{"compound": "pristine surface of amorphous InGaZnO4", "system": "surface Zn atom (bonded to 3 O; 3.0 Å below the surface's top heavy atom)", "method": "r2SCAN ΔSCF on r2SCAN+rVV10 geometries", "remark": "its lab check passed, but had no case like this; one small patch, and a learned potential made the glass; its calibration, in a metal, may not carry over", "Zn 2p3/2 photoelectron peak position on a vacuum-referenced binding-energy scale calibrated with one experimental line [eV]": 1027.48}